Simulation summary

At the ωB97M-V//r2SCAN+rVV10 level, the ligand transfer F* + SiCl4 → Cl* + SiFCl3, which hands Cl to a top Al atom (originally bonded to 6 F; already with 1 Cl in place of as many F) on sixfold-coordinated site on the α-AlF3 (01-12) surface (surface area of 1.92 nm² per cell) (remark: not checked against measurements; the product has a lower form) shows a reaction energy ΔE = E(separated products) − E(separated reactants) of 1.60 eV and an E_des(product) of 1.27 eV. At the RPBE//rev-vdW-DF2 level, the transformation of surface-bound Ta(NH2)Cl2 into surface-bound Ta(HCl)(NH)Cl on the nitrogen-terminated (10-11) face of epsilon-TaN (remark: this method puts whole depositions too far uphill) shows an energy of reaction with all species adsorbed separately of 1.41 eV.